Simulation summary

Q: What does G0W0 with spin-orbit coupling give for Be8Zn2Se7S3 (P1)?
A: The theoretical band gap is 4.78 eV.

Q: What does r2SCAN, against HSE06's band edges give for a H_i center in Rh4ZrSc3SbTe3 (P-43m)?
A: The defect's donor level, below the conduction-band bottom is 0.69 eV, the defect's acceptor level, above the valence-band top is 0.52 eV, the defect's deepest level, from the nearer band edge is 0.52 eV and the formation energy of interstitial H⁺ at the valence-band top, from H2 gas is 1.33 eV.

Q: What does DFT-r2SCAN give for Fe2Pd5Pt2 (C2/m)?
A: The largest atomic moment is 3.45 μB, the magnetisation is 0.81 T, the size of the spin polarisation at Fermi level is 59 % and the lead of parallel spins over the best other order is 51.7 meV per magnetic atom.

Q: What does DFT-r2SCAN give for BaCu2GeSe2S2 (P3121)?
A: The density is 4.99 g/cm³, the energy above competing phases is 10 meV/atom and the cohesive energy is 3.99 eV/atom.

Q: What does DFT-r2SCAN give for Ga2Ti6O(111) surface (Fm-3m)?
A: The work function is 4.33 eV.

Task: estimate the DFT-r2SCAN result for In3Ba9O2 (P-3m1).
Answer: elongation of the equilibrium shape 1.17, flatness of the equilibrium shape 1, share of the equilibrium shape on its main form of face 31 %, mean surface energy of the equilibrium shape 0.40 J/m², formation energy of a 5 nm particle -0.953 eV per atom and sphericity of the equilibrium shape 0.96

Task: estimate the DFT-r2SCAN result for AuLuO2 (P63/mmc).
Answer: electronic permittivity by r2SCAN 5.44

Task: estimate the r2SCAN+rVV10 result for Hf2Rb4B7N7F12 (P-3) (remark: no self-trapped carrier was found).
Answer: hole self-trapping energy 0.00 eV